Calculations on the etch step *CuCl + *Cl → CuCl2(g) (the Cu is an adatom, and takes Cl from the terrace) on Cu(100) with 1.0 Cl per nm² on its terrace (1.01 nm² cell) with rev-vdW-DF2//r2SCAN+rVV10 (remark: not checked against measurements; a higher saddle may lie on the way; its electronic state is in doubt; the open-shell product is less sure) yield an overall barrier (largest rise from any state to a later one, desorption included) of 3.25 eV.
With HSE06 + transition-state theory with a kT/h prefactor, we obtain for V_N near the Si₃N₄/Al₀.₂₅Ga₀.₇₅N interface on the polar faces of Al₀.₂₅Ga₀.₇₅N (3.4 Å into the amorphous Si3N4 from interface 1, the metal face, (0001), of Al0.25Ga0.75N against Si3N4, total charge +2, reaction: H in the N vacancy → the vacancy + H on a nearby anion) (remark: one path at one site in one model; not checked against measurements) a log10 of the zero-point-corrected forward rate per second (at 125 °C) of -5.2, a log10 of the zero-point-corrected forward rate per second (at 400 °C) of 2.4, a log10 of the zero-point-corrected reverse rate per second (at 125 °C) of -8.9 and a log10 of the zero-point-corrected reverse rate per second (at 400 °C) of 0.2.
Calculations on a reaction intermediate of HfI₄ + AlCl₃ → HfClI₃ + AlCl₂I (ligand exchange, gas phase) (singlet, both breaking and forming bonds present) with PBE0-D3(BJ)//ωB97X-D3(BJ) (remark: not checked against measurements) yield an enthalpy at 298 K relative to the separated reactants of -93.7 kJ/mol.
Calculations on a Ga atom (with a share of the trapped electrons; neighbours O at 1.87, 1.90 and 1.94 Å; nearest metal Ga at 2.39 Å; 4.55 Å from the defect) at interstitial H (charge -1; as a hydroxyl; nearest metals Ga at 2.5 Å, Ga at 2.5 Å, Ga at 2.8 Å, Ga at 3.0 Å and Ga at 3.0 Å) in am-Ga₂O₃ with LAK ΔSCF on r2SCAN geometries (remark: not checked against measurements; a learned potential made the glass; metals trap two of the electrons, and in HSE06 such forms are almost never as stable as charge +1; includes a lasting rearrangement of the glass; without the cell's charged background, about 0.2 eV higher per unit of positive charge) yield a core-level Ga 2p binding-energy shift (relative to its element's mean in the defect-free film) of -0.32 eV.
With PBE0-D3(BJ)//ωB97X-D3(BJ), we obtain for the process HfO₂(g) + e⁻ → HfO(g) + O⁺(g) + 2e⁻ (remark: not checked against measurements) a thermochemical threshold energy at 0 K of 19.27 eV.
Calculations on randomly placed Al atoms on Mo sites in Al8Mo3 in C2/m (6.1 per 100 lattice sites, or 22% of the Mo sites) with PBEsol yield a density of 4.57 g/cm³ and a volume change from the perfect crystal with as many sites (uncertain by 0.5 points or more) of 2.0 %.
Calculations on a Ti atom (bonded to 4 Cl, and to N of the surface) of intact adsorbed TiCl4 on bare, unpassivated (100) TiN (coverage 0.86 × 10¹⁴ cm⁻²) with PBEsol ΔSCF on r2SCAN+rVV10 geometries (remark: its lab check passed, but had no case like this; less sure for a transition metal in a compound) yield a core-level Ti 2p3/2 binding-energy shift (relative to the substrate's own line) of 0.08 eV.
With r2SCAN-D4/SMD//B3LYP-D4, we obtain for the aqueous reaction H2O + Ge(OH)3(OSiH3) → SiH3(OH) + Ge(OH)4 (undissociated molecules at 1 mol/L in pure water, no explicit solvent) (remark: checked against only a few measurements) a Gibbs energy of reaction at 25 °C of -0.8 kJ/mol.
With r2SCAN molecular dynamics, we obtain for the silicon recoil atom in Si₃N₄ (β-Si₃N₄ crystal structure, CN = 4 (N), 182-atom box at 0 K, knocked towards a bond partner at ca. 3° to their bond axis, 3° from a direct hit on a bonded neighbour, inclined 90° to c, N atom 1.7 Å downrange at a lateral offset of 0.1 Å, single run with E_PKA = 22.6 eV) a number of vacant N sites left of 1, a number of vacant Si sites left of 0.00, a number of atoms left out of place (interstitial, shifted or on another element's site) of 4, a number of atoms that took a like atom's site of 1 and a final distance of the struck atom from its site of 0.8 Å.
With B3LYP-D4/C-PCM with no outer waters, we obtain for aqueous [ReO2Cl2(OH)(H2O)] (distorted octahedral, singlet) a O-H bond length of the most positive H of 0.974 Å, a zero-point energy of 124.2 kJ/mol and a coordination number of Re of 6.
Calculations on the 36 In atoms in amorphous mixed oxide of indium, gallium and zinc in the atomic proportions 3:1:2 (melt-quench model no. 1, without defects) with r²SCAN (remark: not checked against measurements; a learned potential made the glass) yield a mean initial-state In 1s binding-energy shift (of the 19 bonded to 5 O, relative to the mean of all) of 0.02 eV and a mean initial-state In 1s binding-energy shift (of the 15 bonded to 6 O, relative to the mean of all) of -0.06 eV.
With ωB97M-V//ωB97X-D3(BJ), we obtain for the AlCl(OCH₂CF₃) + Cl⁺ dissociation channel of isolated AlCl₂(OCH₂CF₃)⁺ (remark: not checked against measurements) a dissociation energy at 0 K of 7.67 eV.
With B2GP-PLYP-D3(BJ)//ωB97X-D3(BJ), we obtain for the gas-phase dissociation SnF3Br → SnF2Br + F (remark: not checked against measurements) a bond dissociation energy at 0 K of 4.51 eV.
Calculations on the aqueous cleavage of the Si-N bond of Si(OH)2-NH in the ring Si(OH)2NH(SiH2NH) (a cluster model of silicon nitride) by acid hydrolysis with H3O⁺ (3 further explicit waters, etchant at 1 mol/L, associative path) with r2SCAN-D4/SMD//B3LYP-D4 (remark: this method missed its lab check; in ωB97M-V/SMD it lies below a neighboring minimum, so is no barrier from that side) yield a Gibbs energy of the second transition state relative to the separated reactants (Si-N breaks and H transfer, 25 °C) of -35.9 kJ/mol.
Calculations on the reaction OH* + BuPO3H2 → O2P(OH)Bu* + H2O (BuPO3H2 = butylphosphonic acid) on a-Ta₂O₅ slab with 4.7 surface OH per nm² (supercell area 1.27 nm², p_gas = 10 Pa) with transition-state theory on r2SCAN+rVV10 (remark: not checked against measurements; one patch of a glass that a learned potential made; the slab has a lower form; with estimated vibrations) yield a Arrhenius activation energy of desorption of the gaseous product (250 °C) of 1.26 eV, a log10 of the prefactor of desorption of the gaseous product in s⁻¹ (250 °C) of 16.2 and a log10 of the rate constant of desorption of the gaseous product in s⁻¹ (250 °C) of 4.1.
With rev-vdW-DF2//r2SCAN+rVV10, we obtain for the reaction 1/2 N2(g) → N(surface) on bare Mo(100) following nitrogen adsorption, 10.1 × 10¹⁴ cm⁻² N added (0.79 nm² slab cell) (remark: r2SCAN+rVV10 missed its lab check; a rebuilt layer, which a real surface needn't reach; r2SCAN+rVV10's magnetism here may be an artefact) a mean reaction energy (from zero up to this coverage) of -2.04 eV and a mean reaction energy (from 7.6 per nm² up to this coverage) of -1.87 eV.
Calculations on P at the Σ7 (21-30)[0001] symmetric tilt grain boundary in hcp Ru (one solute atom per 0.61 nm²) with r²SCAN (remark: only its sign was checked against measurements; the host has moments that may be an artifact) yield a Rice-Wang change in the work of separation per solute atom (negative if embrittling) (solute left where the cleavage finds it) of -1.03 eV and a change in the work of separation per area (solute left where the cleavage finds it) of -0.27 J/m².
With HSE06 on r2SCAN+rVV10 geometries, we obtain for a rutile cell of 8 TiO₂ formula units with 2 Ti replaced with Sc and 1 O atom removed (most stable arrangement identified, unstressed, Imm2 (No. 44)) (remark: not checked against measurements) a calculated band gap of 3.93 eV.
With rev-vdW-DF2//r2SCAN+rVV10, we obtain for the Br atom adsorbed on pristine Si(100) in the p(2×2) buckled-dimer reconstruction (coverage of 0.85 × 10¹⁴ cm⁻²) (remark: the same calculation in r2SCAN+rVV10 missed its lab check) an adsorption energy (negative if bound) of -3.31 eV and an adsorption energy (against half a free Br2 molecule) of -2.07 eV.
Calculations on a Hᵢ-Sc_Zr pair in baddeleyite (ZrO₂) (charge 0, C1 symmetry, local vibrational mode: the 2nd highest of 3, a bend or wag of H across its bond to O) with PBEsol at r2SCAN's lattice yield a harmonic wavenumber of 946 cm-1.
Calculations on self-trapped holes (peroxide, charge state +2) in amorphous Ga-Zn-O (Ga:Zn = 5:1) (on atoms no more than a few Å from an O site at the VB top that originally had Ga–O bonds of 1.88 and 1.91 Å and one Zn–O bond of 1.92 Å) with HISS (remark: a learned potential made the glass; not checked against measurements, and a related check on crystals missed; one site in one model) yield a transition level below conduction band (+2/0) of 3.06 eV and a transition level above valence band (+2/0) of 1.20 eV.
With HSE06 on r2SCAN geometries, we obtain for an O atom (bonded to 2 In and 1 Zn at 1.91 to 2.26 Å) in amorphous mixed oxide of indium, gallium and zinc in the atomic proportions 1:1:2 (melt-quench model no. 1, without defects) (remark: such values missed their lab check; a learned potential made the glass) a quadrupole coupling C_Q of ¹⁷O of 3.98 MHz.
Calculations on an O atom (bonded to 1 In, 1 Ga and 1 Zn at 1.81 to 2.14 Å) in a-InGaZnO₄ obtained at a quenching rate of 270 K ps⁻¹ (melt-quench model no. 6, without defects) with r2SCAN with semicore states (remark: such values missed their lab check; a learned potential made the glass) yield a quadrupole coupling C_Q of ¹⁷O of -4.03 MHz.
With LDA, we obtain for ZrO₂ in the monoclinic P21/c phase with cation-site fractions of 6.25% Y and 6.25% Sc and a compensating O-site vacancy fraction of 3.12% (cell and ions relaxed to zero stress, single Zr₂₈Y₂Sc₂O₆₂ SQS cell) (remark: not checked against measurements) a shortest edge of the pseudocubic cell of 5.125 Å, a middle edge of the pseudocubic cell of 5.160 Å and a longest edge of the pseudocubic cell of 5.265 Å.
With ωB97X-D3(BJ), we obtain for gaseous MoF5(SH)⁻ (doublet, anion of: pentafluoro(sulfanyl)molybdenum) a shortest Mo-F distance (center to ligand) of 1.852 Å, a longest Mo-F distance (center to ligand) of 1.922 Å, a Mo-S distance of 2.373 Å, a smallest F-Mo-F angle of 87 degrees, a largest F-Mo-F angle of 178 degrees and a smallest F-Mo-S angle of 88 degrees.
Calculations on copper substituting for scandium at the Σ3 (112)[11̄0] symmetric tilt grain boundary in L1_2 Al₃Sc (1 solute atom per 1.64 nm²) with PBEsol (remark: not checked against measurements; the solute relaxes over 1 Å off that site) yield a segregation energy from a substitutional site in bulk Al3Sc (negative if bound) (most stable site) of -1.41 eV.
With r2SCAN-D4//ωB97X-D3(BJ), we obtain for gaseous SbH2(OiPr) (name: dihydrido(isopropoxo)antimony) (remark: not checked against measurements; the ion is at best metastable) an adiabatic ionization energy of 8.54 eV.
Calculations on the conversion of Al(N(CH₃)₂)2* and TiF₄* to Al(N(CH₃)₂)2F* and TiF₃* on aluminum-terminated γ-TiAl(110) with RPBE//rev-vdW-DF2 (remark: this method puts whole depositions too far uphill; may include the slab's own magnetism) yield a reaction energy (each species adsorbed separately) of 0.37 eV.
Calculations on the reaction Ru(acac)2(CO)2* → Ru(acac)2(CO)* + CO* on Al-terminated RuAl(100) precovered with 1.9 acac per nm² (1.61 nm² cell, acac: acetylacetonate) with rev-vdW-DF2 (remark: this method missed its lab check on clean surfaces' barriers; the barrier may be too high, as the path starts above the reactants' lowest state; the saddle has no imaginary mode on a rigid slab) yield an activation barrier from the adsorbed reactant of 1.45 eV.
With DD-RSH-CAM (Thomas-Fermi range), we obtain for amorphous In-Si oxide (In:Si = 14:1) (remark: a learned potential made the glass; not checked against measurements; this method's gaps are too wide, to judge by measurements on In-Ga-Zn oxides; larger cells give narrower gaps) a calculated gap with tail states of 3.52 eV.
With LDA, we obtain for a 5-layer stack of WSe2 in AbA BcB AbA BaB CbC stacking (stacking sequence read from the bottom up, capital letters denote anions) (remark: not checked against measurements; the LDA lacks long-range dispersion) an interlayer binding energy (per interface) of 12.69 meV/Å².
Calculations on HF-mediated Si–N bond cleavage in the Si(NHSiH₃)₂(NH₂)-NHSiH₃ cluster model of SiN_x in water (3 additional explicit water molecules, 1 M etchant, associative mechanism) with r2SCAN-D4/SMD//B3LYP-D4 (remark: this method missed its lab check; probably overstates the barrier, as another protonated group would leave first; ωB97M-V's Si-N barriers are far below those from measured etch rates) yield a Gibbs energy barrier at 25 °C (largest rise from the reactants or any minimum reached first) of 59.4 kJ/mol and a log10 of the Eyring rate per bond in s⁻¹ (25 °C, 1 mol/L of etchant) of 2.4.